Calculations on ZrSc5Ru8In2 [P2/m, monoclinic] with GGA-PBEsol yield an elastic Debye temperature of 379.4 K.

Calculations on MgSn3C4N8 [R-3m, rhombohedral] with r²SCAN yield an elastic Debye temperature of 346.0 K.

Calculations on Mo3Mg [Pm-3n, cubic] (on the lattice of Mo3Zn) with HISS yield an elastic Debye temperature of 400.4 K.

Calculations on YZn4Ga2 [Cmmm, orthorhombic] (at 5 GPa) with HSE06 yield an elastic Debye temperature of 352.2 K.

With PET-OMat-S (machine-learned potential), we obtain for Al2B3As3Sb2 [Imm2] an elastic Debye temperature of 355.7 K.

Calculations on TaCu3 [P-6m2, hexagonal] with GGA-PBEsol yield an elastic Debye temperature of 262.8 K.

With GGA-PBEsol, we obtain for Ru5Al6 [Immm, orthorhombic] an elastic Debye temperature of 493.6 K.

Calculations on α-molybdenum diboride with GGA-PBEsol yield an elastic Debye temperature of 777.5 K. In the lab, MoB2 (phase not stated) shows a Debye temperature of 534 K (calorimetric, low temperature, acoustic modes only convention, low-temperature heat capacity).

With vdW-DF3-opt1, we obtain for Cs2InH5 [P4/mmm, tetragonal] an elastic Debye temperature of 217.5 K.

With GGA-PBEsol, we obtain for PbVO3 [P4/mmm, tetragonal] an elastic Debye temperature of 483.8 K.

Calculations on zinc metatitanate [Pnma, orthorhombic] with GGA-PBEsol yield an elastic Debye temperature of 655.5 K.

With GGA-PBEsol, we obtain for Sr4AuCd3 [Pmm2, orthorhombic] (remark: doubtful: it relaxed to a cell whose proportions differ from the given one's by over 8%) an elastic Debye temperature of 140.1 K.

With GGA-PBEsol, we obtain for SrMg3PbN4 [Cm, monoclinic] an elastic Debye temperature of 335.4 K.

Calculations on La4RuZn3 [Pmm2] with GGA-PBEsol yield an elastic Debye temperature of 120.2 K.

Calculations on SrLa2HfO6 [R-3, rhombohedral] with r²SCAN yield an elastic Debye temperature of 373.5 K.

Calculations on HgPbSe [P3m1, trigonal] (on the lattice of HgSnSe) with GGA-PBEsol yield an elastic Debye temperature of 140.2 K.